Computed values

Formula & Case & Functional & Remark & Result \\
\hline
dicobalt hexacarbonyl tert-butylacetylene adsorbed on fluorinated monoclinic HfO2(-111), with 18.3 F per nm² & molecular adsorption, coverage 0.76 nm⁻² & HSE06-D3//r2SCAN+rVV10 & not checked against measurements; the surface is metastable, as it has a lower form; a bond of the surface opens & adsorption energy E$_{ads}$ (negative = exothermic) -1.04 eV \\
C$_{2}$H$_{4}$ on am-Al$_{2}$O$_{3}$ with a surface OH concentration of 7.2×10¹⁴ cm⁻² & molecular adsorption, coverage 0.90 nm⁻² & RPBE-D3//r2SCAN+rVV10 & not checked against measurements; one small patch, and a learned potential made the glass; the surface is metastable, as it has a lower form & adsorption energy E$_{ads}$ (negative = exothermic) -0.44 eV \\
Mo(CO)6 adsorbed on amorphous SiO2 (F: 4.1 nm⁻²) & 0.69 intact molecules per nm² & rev-vdW-DF2//r2SCAN+rVV10 & not checked against measurements; one small patch, and a learned potential made the glass; the surface is metastable, as it has a lower form & adsorption energy E$_{ads}$ (negative = exothermic) -0.51 eV \\
NMe3 adsorbed on Si(100)-(2×1), with one Cl on each dimer atom & molecular adsorption, coverage 0.85 nm⁻² & ωB97M-V//r2SCAN+rVV10 & not checked against measurements & adsorption energy E$_{ads}$ (negative = exothermic) -0.29 eV \\
RuCp2 adsorbed on Ru(0001) precovered with 1.3 (Cp) per nm² & 1.59 nm² cell & r2SCAN+rVV10//rev-vdW-DF2 & the same calculation in rev-vdW-DF2 missed its lab check on clean surfaces & E$_{ads}$ (negative if bound) -0.88 eV \\
HBr adsorbed on bare Mo(110) & coverage 0.89 per nm², intact & vdW-DF2 & the same calculation in r2SCAN+rVV10 missed its lab check; at best metastable, as a reacted form is lower in r2SCAN+rVV10 & adsorption energy E$_{ads}$ (negative = exothermic) -0.26 eV \\